Simulation summary

formula; symmetry; system; functional; remark; result
SnNbTe4; -; 2D sheet; DFT (PBE); -; "average nearest-neighbor distance 2.833 Å; height difference Δz between the highest and lowest atoms 3.535 Å; lattice constant a 3.775 Å; b 7.444 Å; average Te-site bond length (3 nearest neighbors) 2.920 Å"
Ba2RuNbO6; P4/mmm; +2.4% biaxial strain in the (110) plane, other dimensions held; DFT (PBE); -; "average nearest-neighbor distance 2.202 Å; shortest O nearest-neighbour distance 1.997 Å; maximum distance from O to its first-shell neighbors 2.148 Å"
tetragonal MoW3O12; P4mm; at 12 GPa; DFT (PBEsol); doubtful; "average nearest-neighbor distance 1.797 Å; shortest Mo nearest-neighbour distance 1.700 Å"
Ga4P3N; Cm; +2.4% biaxial strain in the (010) plane, other dimensions held; DFT (PBE); -; "average nearest-neighbor distance 2.222 Å; shortest Ga nearest-neighbour distance 2.079 Å; maximum distance from Ga to its first-shell neighbors 2.487 Å"
WMoS2Te2; P3m1; +4.5% shear strain between [1-100] and [11-20]; rev-vdW-DF2; -; "average nearest-neighbor distance 2.515 Å; shortest S nearest-neighbour distance 2.418 Å; maximum distance from S to its first-shell neighbors 2.456 Å"
Na2IrO3; C2/m; +2.25% uniaxial strain along [100], other dimensions held; DFT (PBE); -; "average nearest-neighbor distance 2.150 Å; shortest Ir nearest-neighbour distance 2.062 Å; maximum distance from Ir to its first-shell neighbors 2.077 Å"
rhombohedral Al2AsSb; R3m; +4.5% shear strain between [1-100] and [0001]; DFT (PBE); -; "average nearest-neighbor distance 2.538 Å; shortest Sb nearest-neighbour distance 2.630 Å; maximum distance from Sb to its first-shell neighbors 2.690 Å"
trigonal AlCuAg2; P3m1; on the lattice of Ag2CuSn; DFT (PBE); -; "average nearest-neighbor distance 2.735 Å; average Al-site bond length (12 nearest neighbors) 2.923 Å"
LiNbO3-type FeInO3; -; +2% biaxial strain in the (11-20) plane, other dimensions held; DFT (r2SCAN); not the ground state; "average nearest-neighbor distance 1.986 Å; shortest O nearest-neighbour distance 1.941 Å; maximum distance from O to its first-shell neighbors 2.289 Å"
monoclinic Zn5S3Te2; C2; +3% uniaxial strain along [010], other dimensions held; DFT (PBEsol); -; "average nearest-neighbor distance 2.408 Å; shortest S nearest-neighbour distance 2.354 Å; maximum distance from S to its first-shell neighbors 2.390 Å"
2H-SnS2; -; -3.6% biaxial strain in the (0001) plane, other dimensions held; PBE+D3(BJ); -; "average nearest-neighbor distance 2.544 Å; shortest S nearest-neighbour distance 2.544 Å; maximum distance from S to its first-shell neighbors 2.544 Å"
rhombohedral Hg5STe4; R3m; on the lattice of Cd5STe4; DFT (PBEsol); -; "average nearest-neighbor distance 2.725 Å; average Hg-site bond length (4 nearest neighbors) 2.759 Å"
tetragonal ZnMgO2; P-4m2; +1.8% shear strain between [100] and [001]; DFT (LDA); -; "average nearest-neighbor distance 1.948 Å; shortest O nearest-neighbour distance 1.944 Å; maximum distance from O to its first-shell neighbors 1.959 Å"
monoclinic Cr3Te4; -; -3% biaxial strain in the (010) plane, other dimensions held; DFT (PBE); -; "average nearest-neighbor distance 2.708 Å; shortest Te nearest-neighbour distance 2.686 Å; maximum distance from Te to its first-shell neighbors 2.813 Å"
rhombohedral PbSnSeTe; R3m; -3.6% uniaxial strain along [0001], other dimensions held; rev-vdW-DF2; -; "average nearest-neighbor distance 3.049 Å; shortest Sn nearest-neighbour distance 2.996 Å; maximum distance from Sn to its first-shell neighbors 3.141 Å"
cubic CuTi; Pm-3m; on the lattice of ScCu; DFT (PBE); -; "average nearest-neighbor distance 2.823 Å; average Ti-site bond length (8 nearest neighbors) 2.823 Å"
orthorhombic Zr2SrBa3O8; Amm2; +3% uniaxial strain along [001], other dimensions held; DFT (r2SCAN); -; "average nearest-neighbor distance 2.277 Å; shortest Ba nearest-neighbour distance 2.650 Å; maximum distance from Ba to its first-shell neighbors 2.958 Å"
monoclinic SnCdAgIr; P21; +1.6% biaxial strain in the (100) plane, other dimensions held; DFT (PBE); -; "average nearest-neighbor distance 2.746 Å; shortest Ag nearest-neighbour distance 2.766 Å; maximum distance from Ag to its first-shell neighbors 3.465 Å"
orthorhombic PtRb2S2; Immm; -3.6% uniaxial strain along [100], other dimensions held; DFT (PBE); -; "average nearest-neighbor distance 2.773 Å; shortest Rb nearest-neighbour distance 3.385 Å; maximum distance from Rb to its first-shell neighbors 4.242 Å"
monoclinic WTa; P2/m; +1% uniaxial strain along [100], other dimensions held; DFT (r2SCAN); -; "average nearest-neighbor distance 2.752 Å; shortest Ta nearest-neighbour distance 2.743 Å; maximum distance from Ta to its first-shell neighbors 3.348 Å"
orthorhombic PdCoFe; Pmm2; on the lattice of FeCoNi; DFT (PBEsol); -; "average nearest-neighbor distance 2.368 Å; average Pd-site bond length (12 nearest neighbors) 2.496 Å"
zinc-blende ZnSe; F-43m; +2% biaxial strain in the (111) plane, other dimensions held; DFT (PBE); -; "average nearest-neighbor distance 2.503 Å; shortest Se nearest-neighbour distance 2.503 Å; maximum distance from Se to its first-shell neighbors 2.522 Å"
monoclinic InAl2AsBi2; Cm; on the lattice of InAl2AsSb2; DFT (PBEsol); -; "average nearest-neighbor distance 2.546 Å; average Bi-site bond length (4 nearest neighbors) 2.733 Å"
orthorhombic AuIrLi; Imma; -3.6% uniaxial strain along [100], other dimensions held; DFT (PBEsol); -; "average nearest-neighbor distance 2.619 Å; shortest Ir nearest-neighbour distance 2.349 Å; maximum distance from Ir to its first-shell neighbors 2.648 Å"
orthorhombic Ti3SrBa2O9; Cmmm; +1% biaxial strain in the (001) plane, other dimensions held; DFT (PBEsol); -; "average nearest-neighbor distance 2.142 Å; shortest Sr nearest-neighbour distance 2.762 Å; maximum distance from Sr to its first-shell neighbors 2.819 Å"
W4VN5; I4/m; on the lattice of Nb4VN5; DFT (PBEsol); -; "average nearest-neighbor distance 2.110 Å; average W-site bond length (6 nearest neighbors) 2.201 Å"
KClF4; I4/mcm; on the lattice of KBrF4; DFT (r2SCAN); -; "average nearest-neighbor distance 1.979 Å; average Cl-site bond length (4 nearest neighbors) 1.820 Å"
orthorhombic NbScPb2O6; Amm2; on the lattice of Pb2InNbO6; DFT (PBEsol); -; "average nearest-neighbor distance 2.035 Å; average Sc-site bond length (6 nearest neighbors) 2.128 Å"
tetragonal Ga2CoFe; P4/mmm; on the lattice of FePtGa2; DFT (PBEsol); -; "average nearest-neighbor distance 2.562 Å; average Co-site bond length (14 nearest neighbors) 2.732 Å"
Sn2HfSe6; -; 2D sheet; DFT (PBEsol); -; "average nearest-neighbor distance 2.691 Å; height difference Δz between the highest and lowest atoms 3.163 Å; lattice constant a 6.571 Å; average Sn-site bond length (6 nearest neighbors) 2.709 Å"
trigonal Al2InP3; P3m1; on the lattice of InAl2As3; DFT (LDA); -; "average nearest-neighbor distance 2.459 Å; average P-site bond length (4 nearest neighbors) 2.502 Å"
trigonal ZnS; P3m1; -3.6% uniaxial strain along [0001], other dimensions held; DFT (PBEsol); -; "average nearest-neighbor distance 2.283 Å; shortest Zn nearest-neighbour distance 2.281 Å; maximum distance from Zn to its first-shell neighbors 2.298 Å"